Within DFT-r2SCAN, near-interface H interstitial in the o-Hf₀.₅Zr₀.₅O₂(100)/a-Al₂O₃ stack (1.4 Å into the amorphous Al2O3 from interface 1, bonded to 1 O at charge +1, bonded to 1 Hf + 1 Zr at charge -1) (remark: one site in one model; a metastable level in HSE06; the H stays a proton, with its electrons on the stack's own atoms; its depth differs with its charge; the same calculation in HSE06 missed its lab check) is found to have a CTL (+1/0) relative to the o-Hf₀.₅Zr₀.₅O₂ VBM of 4.41 eV and a CTL (0/-1) relative to the o-Hf₀.₅Zr₀.₅O₂ VBM of 2.46 eV.
Within HISS, an O vacancy plus H close to the interface between orthorhombic-phase Hf₀.₅Zr₀.₅O₂(100) and amorphous SiO₂ (0.3 Å into the orthorhombic Hf0.5Zr0.5O2 from interface 2) (remark: one site in one model; the passivant doesn't stay bonded at the defect; a nearby site is lower; a lower state of another sort isn't counted; includes a wider rearrangement of the stack; its depth differs with its charge; the same calculation in HSE06 missed its lab check) is found to have a CTL (+3/+1) relative to the o-Hf₀.₅Zr₀.₅O₂ VBM of 3.45 eV.